Simulation summary

monoclinic CaN2Cl2 (space group C2/m); r2SCAN+rVV10; electron mass within layers 1.5 m_e; electron density of states mass 3.6 m_e; effective density of conduction states at 300 K 1.7e+20 per cm³; distance to the next conduction band 0.20 eV; hole mass 6.7 m_e; hole mass within layers 4.8 m_e
Ca2FeIrO6 double perovskite; HSE06; calculated band gap 1.3 eV
monoclinic Li2MgPt2O6 (space group C2/m); r2SCAN shifted to the HSE06 gap; refractive index at 589 nm (perpendicular to the ab plane) 2.10; refractive index at 589 nm (along b) 2.35; refractive index at 589 nm (along a) 2.40
orthorhombic Fr2Li2HfTe4 (space group C222); r2SCAN+rVV10 shifted to the HSE06 gap; calculated onset above band gap 0.55 eV; onset of direct absorption at 10 per μm 3.27 eV; direct absorption at 589 nm 0.00 per μm; efficiency of an ideal solar cell 0.5 μm thick by direct absorption 4.3 %
hexagonal La3ZnGa3Ge2 (space group P-62m); r2SCAN; shear modulus 25.0 GPa; Young's modulus 67.0 GPa; Poisson ratio 0.34; density 6.72 g/cm³; hydrostatic bulk modulus 68.3 GPa; universal anisotropy index 3.4
orthorhombic V12GaAs3 (space group Pmmm); r2SCAN; resistivity times mean free path along worst axis 15.3 ×10⁻¹⁶ Ω m²
tetragonal BaPtIn3 (space group I4mm); r2SCAN; resistivity times mean free path along worst axis 23.0 ×10⁻¹⁶ Ω m²
cascandite (CaScSi3O8(OH)); r2SCAN; field gradient Vzz (Ca) 3.81 ×10²¹ V/m²; field gradient's asymmetry (Ca) 0.97; quadrupole coupling size (Ca) 3.75 MHz; highest NQR line (Ca) 0.723 MHz; field gradient Vzz (Sc) 1.78 ×10²¹ V/m²; field gradient's asymmetry (Sc) 0.92
monoclinic BiTa(P2O7)2 (space group P21/c); r2SCAN; quadrupole coupling size (Ta) 1342 MHz; highest NQR line (Ta) 287 MHz
orthorhombic Mg3ZnSn3 (space group Cmmm); r2SCAN; volume 23 Å³/atom
monoclinic Y4IrSeS2 (space group P2/m); r2SCAN; elastic constant (C11) 124 GPa; elastic constant (C12) 49.4 GPa; elastic constant (C13) 55.4 GPa; elastic constant (C22) 139 GPa; elastic constant (C23) 56.0 GPa; elastic constant (C33) 120 GPa
monoclinic La3Ir2In3 (space group C2/m); r2SCAN; states at the Fermi level 0.46 per eV per atom